{"compound": "gaseous MoH", "system": "name: molybdenum monohydride", "method": "r2SCAN-D4//ωB97X-D3(BJ)", "remark": "not checked against measurements; a ground state's spin is unsure", "adiabatic EA [eV]": 0.36, "anion vertical electron detachment energy (VEDE) [eV]": 0.36}
{"compound": "gaseous MoCl2(NCMe)", "system": "name: (acetonitrile)dichloromolybdenum", "method": "CCSD(T)//ωB97X-D3(BJ)", "remark": "not checked against measurements; a ground state's spin is unsure", "adiabatic EA [eV]": 1.76, "anion vertical electron detachment energy (VEDE) [eV]": 2.41}
{"compound": "gaseous B(SMe)3", "system": "name: tris(methanethiolato)borane", "method": "PBE0-D3(BJ)//ωB97X-D3(BJ)", "remark": "not checked against measurements; the ion is at best metastable", "adiabatic EA [eV]": -0.21, "anion vertical electron detachment energy (VEDE) [eV]": 0.90}
{"compound": "gaseous AlMe2(NEt2)", "system": "name: (diethylamido)dimethylaluminium", "method": "ωB97M-V//ωB97X-D3(BJ)", "remark": "not checked against measurements; the ion is at best metastable", "adiabatic EA [eV]": -0.33, "anion vertical electron detachment energy (VEDE) [eV]": 0.35}
{"compound": "gaseous CF3CF2CH2", "method": "ωB97M-V//ωB97X-D3(BJ)", "remark": "not checked against measurements", "EA_ad (anion greatly elongated) [eV]": 1.74}
{"compound": "gaseous Si(iPr)F2", "system": "name: difluoro(isopropyl)silicon", "method": "PBE0-D3(BJ)//ωB97X-D3(BJ)", "remark": "this method's mean absolute error is over its lab check's limit", "adiabatic EA [eV]": 1.54}
{"compound": "gaseous TeOF", "system": "name: fluorooxotellurium", "method": "r2SCAN-D4//ωB97X-D3(BJ)", "remark": "this method's mean absolute error is over its lab check's limit", "adiabatic EA [eV]": 1.80}
{"compound": "gaseous Ta(NtBu)(OH)3", "system": "name: (tert-butylimido)trihydroxotantalum", "method": "B2GP-PLYP-D3(BJ)//ωB97X-D3(BJ)", "remark": "not checked against measurements; the ion is at best metastable", "adiabatic EA [eV]": -0.44, "anion vertical electron detachment energy (VEDE) [eV]": 0.88}
{"compound": "gaseous CH3NHC(CH2)CHC(CH3)NCH3", "method": "ωB97M-V//ωB97X-D3(BJ)", "remark": "not checked against measurements", "adiabatic EA [eV]": 1.28}
{"compound": "gaseous Ru(CO)2(tBu-dad)", "system": "name: dicarbonyl(1,4-di-tert-butyl-1,4-diazabutadiene)ruthenium", "method": "ωB97M-V//ωB97X-D3(BJ)", "remark": "not checked against measurements; a ground state's spin is unsure", "adiabatic EA [eV]": 1.67}
{"compound": "gaseous Ge(allyl)Cl2", "system": "name: (allyl)dichlorogermanium", "method": "ωB97M-V//ωB97X-D3(BJ)", "remark": "not checked against measurements", "adiabatic EA [eV]": 3.08}
{"compound": "gaseous TaF4(py)", "system": "name: tetrafluoro(pyridine)tantalum", "method": "ωB97M-V//ωB97X-D3(BJ)", "remark": "not checked against measurements; a ground state's spin is unsure; spin-contaminated", "adiabatic EA [eV]": 1.05}
{"compound": "gaseous O2", "system": "name: oxygen", "method": "r2SCAN-D4//ωB97X-D3(BJ)", "remark": "this method's mean absolute error is over its lab check's limit", "adiabatic EA [eV]": 0.22}
{"compound": "gaseous SiCl2Br2", "system": "name: dibromodichlorosilane", "method": "CCSD(T)//ωB97X-D3(BJ)", "remark": "not checked against measurements", "adiabatic EA [eV]": 1.00, "anion vertical electron detachment energy (VEDE) [eV]": 2.77}
{"compound": "gaseous SO2F", "system": "name: fluorodioxosulfur", "method": "B2GP-PLYP-D3(BJ)//ωB97X-D3(BJ)", "adiabatic EA [eV]": 3.83}
{"compound": "gaseous CoH(chd)", "system": "name: (1,3-cyclohexadiene)hydridocobalt", "method": "ωB97M-V//ωB97X-D3(BJ)", "remark": "not checked against measurements; a ground state's spin is unsure", "adiabatic EA [eV]": 0.59}